Computed values

At the r2SCAN on HSE06 geometries level, a F–P defect pair (FN–PN) in wurtzite gallium mononitride (P6_3mc) (charge +1, spin 1/2, about C1 symmetry, nucleus: Ga with 3 N at 1.91 to 1.94 Å, 2.96 Å from the atom with the most spin) (remark: this charge is never the stable one) shows a ⁶⁹Ga nuclear quadrupole coupling eQV_zz/h of 61.5 MHz and an atomic spin population (Voronoi partitioning) of 0.149 electrons.